Simulation summary

Within ωB97M-V//r2SCAN+rVV10, the reaction O-H* + HfCp(OMe)3 → O-Hf(OMe)3* + CpH (HfCp(OMe)3 = (cyclopentadienyl)trimethoxohafnium) at a full inhibitor layer of (dimethylamino)trimethylsilane (bound by SiMe3(NMe2) + H* → SiC3H9* + C2H7N; 2.5 per nm²) on amorphous HfO2 with 6.7 OH per nm² (1.19 nm² cell) (remark: not checked against measurements; one patch of a glass that a learned potential made) is found to have a transition-state level, with the zero of energy at the separated reactants of 1.03 eV, an energy barrier with respect to the adsorbed state of 2.05 eV, a ΔE$_{TS}$, inhibited minus uninhibited surface, each at its best site of 2.54 eV, an adsorbed-product state energy with respect to the isolated reactants of 0.62 eV and a reaction energy from the separated reactants to the separated products of -0.71 eV.